Simulation summary

Formula & Case & Theory & Remark & Result \\
\hline
a-Al2O3 (7.2 OH/nm²) & reaction O-[C3H9Si]* + Mo(MeCp)(CO)2(NO) → O-Mo(CO)2(NO)* + [C3H9Si]MeCp (Mo(MeCp)(CO)2(NO) = dicarbonyl(methylcyclopentadienyl)(nitrosyl)molybdenum) at a full inhibitor layer of (dimethylamino)trimethylsilane (bound by SiMe3(NMe2) + H* → SiC3H9* + C2H7N; 2.7 per nm²), less one molecule per cell,, 1.11 nm² cell, gas at 10 Pa & transition-state theory on optB88-vdW//r²SCAN+rVV10 & not checked against measurements; one patch of a glass that a learned potential made; the slab has a lower form; with estimated vibrations & log10 of the net rate per site in s⁻¹, ignoring competing reactions (150 °C) -28.3; log10 of the net rate per site in s⁻¹, ignoring competing reactions (250 °C) -23.4; log10 of the net rate per site in s⁻¹, ignoring competing reactions (350 °C) -20.0 \\
W(110) (clean surface) & reaction [C6H13S]* + MoCl5 → Cl* + [C6H13S]MoCl4 at a full inhibitor layer of hexanethiol (bound by HexSH → C6H13S* + ½ H2; 6.1 per nm²), less one molecule per cell,, 1.48 nm² cell, gas at 10 Pa & transition-state theory on optB88-vdW//r²SCAN+rVV10 & not checked against measurements; each molecule is taken to wait as the bound ion; from a constrained structure, not a true saddle; the adsorbed precursor is ionized, so this holds only at about one per cell; the reference layer relaxed to a lower form; the top may be a constrained point on the way into the layer; with estimated vibrations & log10 of the net rate per site in s⁻¹, ignoring competing reactions (250 °C) -23.5; log10 of the net rate per site in s⁻¹, ignoring competing reactions (400 °C) -13.6; log10 of the net rate per site in s⁻¹, ignoring competing reactions (550 °C) -7.4 \\
SiO2(101) (α-cristobalite, 4.9 Si-H/nm²) & reaction Si-H* + BuSH → Si-SBu* + H2 (BuSH = butanethiol), 1.63 nm² cell, gas at 10 Pa & transition-state theory on ωB97M-V//r²SCAN+rVV10 & r2SCAN+rVV10 missed its lab check on sticking probabilities & log10 of the net rate per site in s⁻¹, ignoring competing reactions (150 °C) -22.0; log10 of the net rate per site in s⁻¹, ignoring competing reactions (250 °C) -18.0; log10 of the net rate per site in s⁻¹, ignoring competing reactions (350 °C) -15.2; log10 of the net rate per site in s⁻¹, ignoring competing reactions (450 °C) -13.2 \\
amorphous Si3N4 with 4.3 NH2 and 4.3 NH per nm² & reaction N-H* + Ru(C6H6)(chd) → N-Ru(C6H6)(chd·H)* (Ru(C6H6)(chd) = (benzene)(1,3-cyclohexadiene)ruthenium) at a full inhibitor layer of acetylacetone (enol) (bound by Hacac + NH2* → C5H7O2* + NH3; 3.4 per nm²), less one molecule per cell,, 1.16 nm² cell, gas at 10 Pa & transition-state theory on r²SCAN+rVV10 & not checked against measurements; a spectator ligand has slipped on or left its metal; an unconfirmed saddle; its edge-sharing tetrahedra may be unusually reactive; one patch of a glass that a learned potential made; the product can fall back, so it assumes a further step that takes 1 s; the slab has a lower form; with estimated vibrations & log10 of the net rate per site in s⁻¹, ignoring competing reactions (150 °C) -30.8; log10 of the net rate per site in s⁻¹, ignoring competing reactions (250 °C) -27.8; log10 of the net rate per site in s⁻¹, ignoring competing reactions (350 °C) -25.8 \\
Cu(111) (clean surface) & reaction [CH2S]H* + RuO4 → [CH2S]ORuO2(OH)* at a full inhibitor layer of methanethiol (bound by MeSH → CH3S* + ½ H2; 6.1 per nm²), 1.48 nm² cell, gas at 10 Pa & transition-state theory on optB88-vdW//r²SCAN+rVV10 & not checked against measurements; the adsorbed precursor is ionized, so this holds only at about one per cell; with estimated vibrations & log10 of the net rate per site in s⁻¹, ignoring competing reactions (150 °C) -2.1; log10 of the net rate per site in s⁻¹, ignoring competing reactions (250 °C) -1.6; log10 of the net rate per site in s⁻¹, ignoring competing reactions (350 °C) -2.2 \\
Ru(0001) (clean surface) & reaction Hf(NMe2)4 → C8H23HfN4* + H* (by C-H scission; Hf(NMe2)4 = tetrakis(dimethylamido)hafnium) at a full inhibitor layer of butylamine (bound by BuNH2 → C4H10N* + ½ H2; 2.5 per nm²), less one molecule per cell,, 1.57 nm² cell, gas at 10 Pa & transition-state theory on optB88-vdW//r²SCAN+rVV10 & not checked against measurements; assumes that the H is carried off; with estimated vibrations & log10 of the net rate per site in s⁻¹, ignoring competing reactions (150 °C) 4.1; log10 of the net rate per site in s⁻¹, ignoring competing reactions (250 °C) 4.0; log10 of the net rate per site in s⁻¹, ignoring competing reactions (350 °C) 3.2 \\
pristine TiN(100) & reaction AlHMe2 → C2H6Al* + H* (by C-H scission, with the H going to the surface's N; AlHMe2 = hydridodimethylaluminium), 1.16 nm² cell, gas at 10 Pa & transition-state theory on rev-vdW-DF2//r²SCAN+rVV10 & this method missed its lab check on sticking probabilities; the product can fall back, so it assumes a further step that takes 1 s; with estimated vibrations & log10 of the net rate per site in s⁻¹, ignoring competing reactions (150 °C) -16.6; log10 of the net rate per site in s⁻¹, ignoring competing reactions (250 °C) -13.6; log10 of the net rate per site in s⁻¹, ignoring competing reactions (350 °C) -11.5; log10 of the net rate per site in s⁻¹, ignoring competing reactions (450 °C) -10.3 \\
0.50 ML O/Mo(110) in the (2×1) phase (3-fold hollow sites) & reaction SiMe3(NMe2) → SiMe3* + NMe2* (SiMe3(NMe2) = (dimethylamino)trimethylsilane), 1.12 nm² cell, gas at 10 Pa & transition-state theory on r²SCAN+rVV10 & this method missed its lab check on sticking probabilities; the product can fall back, so it assumes a further step that takes 1 s & log10 of the net rate per site in s⁻¹, ignoring competing reactions (150 °C) 0.0; log10 of the net rate per site in s⁻¹, ignoring competing reactions (250 °C) -0.7; log10 of the net rate per site in s⁻¹, ignoring competing reactions (350 °C) -2.1; log10 of the net rate per site in s⁻¹, ignoring competing reactions (450 °C) -3.9 \\